Calculated properties

Crystal; Symmetry; Functional; Theoretical DD-RSH-CAM minimum direct gap minus fundamental gap [eV]
zinc beryllium sulfide Zn4BeS5; I-4; DD-RSH-CAM with spin-orbit coupling; 0.00
PbZrO3 (lead zirconate); Amm2; DD-RSH-CAM with spin-orbit coupling; 0.35
Cd2TeSe; P-4m2; DD-RSH-CAM with spin-orbit coupling; 0.00
wurtzite-derived beryllium silicon nitride; -; DD-RSH-CAM; 0.18
SrGa2O4 (strontium gallate); P2_1/c; DD-RSH-CAM with spin-orbit coupling; 0.00
Ge4SeS3; P-1; DD-RSH-CAM with spin-orbit coupling; 0.01
Ag2Ga2Se3S; C2; DD-RSH-CAM with spin-orbit coupling; 0.00
cadmium zinc telluride CdZn3Te4; P-43m; DD-RSH-CAM with spin-orbit coupling; 0.00
Ca2La2MgTi3O12; P1; DD-RSH-CAM with spin-orbit coupling; 0.00
In2Ge2O7; Fd-3m; DD-RSH-CAM with spin-orbit coupling; 0.00
CdAlAsSe; R3m; DD-RSH-CAM with spin-orbit coupling; 0.00
CsCOF3 (cesium trifluoromethoxide); P2_1/c; DD-RSH-CAM with spin-orbit coupling; 0.06